PbZr2Sr3O9 (P-3m1) was studied in mBEEF, where its conduction-band effective mass equals 0.61 m_0.

SrAl2TiO6 (C2/c) was studied in GGA-PBEsol, where its conduction-band effective mass equals 4.36 m_0.

Within HSE06+D3(BJ), CaSb2O4 (C2/m) is found to have a conduction-band effective mass of 0.88 m_0.

Hg4MgCa3As4 (P1) was studied in r²SCAN (remark: doubtful: the gap is so narrow that the bands may be inverted), where its conduction-band effective mass equals 0.14 m_0.

Pb2MgS2Se (P-3m1) was studied in HSE, where its conduction-band effective mass equals 0.27 m_0.

Within r²SCAN, Ni2Ge3O8 (C2/m) is found to have a conduction-band effective mass of 1.14 m_0.

Within GGA-PBEsol, CrFrSe2 (R3m) is found to have a conduction-band effective mass of 0.38 m_0.

ordered IrAsTe0.75Se0.25 (R3) was studied in HLE16, where its conduction-band effective mass equals 0.33 m_0.

Within GGA-PBEsol, AgK2Rb3Sb2 (R-3m) is found to have a conduction-band effective mass of 0.17 m_0.

A 2D slab of ZnTe (R-3m) (1-layer slab) was studied in LDA, where its conduction-band effective mass equals 0.10 m_0.

ordered MoSe1.6Te0.4 (Cm) was studied in rVV10 (remark: doubtful), where its conduction-band effective mass equals 0.66 m_0.

ordered Mg0.25Cd0.25Zn0.5Se0.25S0.75 (Cm) was studied in GGA-PBEsol, where its conduction-band effective mass equals 0.15 m_0.

RbCdBiBrCl5 (P1) was studied in r²SCAN (remark: doubtful), where its conduction-band effective mass equals 1.15 m_0.

Within GGA-PBEsol, ordered Ba0.5Sr0.5CaSn (Pmn21) (remark: doubtful: the gap is so narrow that the bands may be inverted) is found to have a conduction-band effective mass of 0.16 m_0.

Within SOGGA11, ScPO3 (R3m) (remark: doubtful) is found to have a conduction-band effective mass of 4.50 m_0.

Within GGA-PBEsol, Cd2ZnSeTe2 (Cmc21) is found to have a conduction-band effective mass of 0.07 m_0.

Within r²SCAN+rVV10, Na3Bi3ZrS8 (R-3m) is found to have a conduction-band effective mass of 0.44 m_0.

Within r²SCAN+D3(BJ), SiSTe (P21/c) is found to have a conduction-band effective mass of 0.85 m_0.

Within OFR2, CdZn5S2SeTe3 (Cm) is found to have a conduction-band effective mass of 0.12 m_0.

Within rVV10, a sheet of ThNAt (P4/nmm) (2 layers) is found to have a conduction-band effective mass of 0.58 m_0.

Within r²SCAN+rVV10, ordered Ge2BiTa0.5Nb0.5O6 (P1) is found to have a conduction-band effective mass of 1.47 m_0.

Within r²SCAN, ordered In0.25Ga0.75P0.75Sb0.25 (Pm) (remark: doubtful: the gap is so narrow that the bands may be inverted) is found to have a conduction-band effective mass of 0.08 m_0.

ordered Mg2SeI0.5Br1.5 (Cm) was studied in r²SCAN+D3(BJ) (remark: doubtful), where its conduction-band effective mass equals 0.42 m_0.

Sn2Te5 (C2/m) was studied in optB86b-vdW (remark: doubtful), where its conduction-band effective mass equals 0.20 m_0.

A 2D slab of rhombohedral CrCl3 (2L) was studied in vdW-DF-cx (remark: doubtful), where its conduction-band effective mass equals 5.31 m_0.

Within TASK, Hf3Zr2S5Se5 (Cm) (remark: doubtful) is found to have a conduction-band effective mass of 0.61 m_0.

CsK2InF4 (Cm) was studied in GGA-PBEsol, where its conduction-band effective mass equals 0.78 m_0.

SnGeSeTe (R3m) was studied in GGA-PBEsol (remark: doubtful: the gap is so narrow that the bands may be inverted), where its conduction-band effective mass equals 0.13 m_0.

ordered Al0.3In0.1Ga0.6P (P1) was studied in optB88-vdW (remark: doubtful), where its conduction-band effective mass equals 0.39 m_0.

Within GGA-PBEsol, Cd2MgZnO4 (P1) is found to have a conduction-band effective mass of 0.12 m_0.

Within HSE, Ag2HgSnS3Te (Cm) is found to have a conduction-band effective mass of 0.11 m_0.

Ba2CdSb2 (Cmc21) was studied in LDA, where its conduction-band effective mass equals 0.11 m_0.